DFT results

Calculations on a 2D sheet of VSnPtS6 (Cm) (number of layers: 2) with HSE06+D3(BJ) (remark: doubtful) yield an ionization potential of 6.50 eV.
With PBEsol, we obtain for the (001) surface plane of RbCuTe3 (C2/c) (film thickness 3.8 Å) an ionization potential of 4.75 eV.